| Compound | Space group | Case | Theory | Remark | Result |
|---|---|---|---|---|---|
| C | Fd-3m | interstitial Zn | HSE06 | a lower state may be missing; this method missed its lab check | highest stable charge 2 e; lowest stable charge -2 e |
| clean Ru(0001) | - | band of the up-and-down vibration of H bonded to three Ru (one mode per cell) at the reacting site after the step RuCp2 → C10H9Ru* + H* (RuCp2 dissociates at a C-H bond of a ring), 1.0 nm² per periodic cell | r²SCAN+rVV10 | such values missed their lab check in r2SCAN+rVV10; the product may have lower forms | harmonic wavenumber 1167 cm-1; harmonic wavenumber with D in place of H 827 cm-1 |
| aqueous half-reaction [TeOF2(OH)3]⁻ + 2 H⁺ + 2 e⁻ ⇌ [TeF2(OH)3]⁻ + H2O | - | - | ωB97M-V/SMD//B3LYP-D4 with 12 explicit outer waters | the method's mean absolute error on like measurements is 0.19 V | standard reduction potential vs SHE 1.09 V |
| attack of HF(aq) that breaks the Si–N bond of Si(NH2)2(OH)-NHSiH3 (a cluster representing silicon nitride) | - | 4 additional explicit water molecules, 1 M etchant, associative mechanism | ωB97M-V/SMD//B3LYP-D4 | this method missed its lab check | Gibbs energy of the third intermediate relative to the separated reactants (adduct, 25 °C) -10.2 kJ/mol; Gibbs energy of the fourth transition state relative to the separated reactants (Si-N breaks, 25 °C) -4.1 kJ/mol; Gibbs energy of the product complex relative to the separated reactants (25 °C) -67.3 kJ/mol |